DFT results

| Crystal | Space group | Method | Remark | Formation enthalpy [eV/atom] |
|---|---|---|---|---|
| rhombohedral Sc<sub>2</sub>GaAlO<sub>6</sub> | R-3 | SevenNet-0 (machine-learned potential) | - | -2.93 |
| Hf2B3 | Cmcm | r²SCAN | - | -0.95 |
| orthorhombic Ac<sub>4</sub>Cu<sub>2</sub>Ag<sub>2</sub>O<sub>4</sub>SeS<sub>3</sub> | Fmm2 | GGA-PBEsol | - | -2.04 |
| Mn2Pt6Ni | Fmmm | HSE | not the ground state; doubtful: it includes the strain energy of another functional's geometry | -0.48 |
| monoclinic magnesium ditantalate | C2/m | HSE | doubtful: it includes the strain energy of another functional's geometry | -2.92 |
| FeCo4Ni7 | P-1 | SevenNet-0 (machine-learned potential) | - | 0.01 |
| orthorhombic NaLiY<sub>2</sub>F<sub>8</sub> | Cmcm | HSE | - | -3.90 |
| As1 Ba4 Br5 | Immm | r²SCAN+rVV10 | - | -2.40 |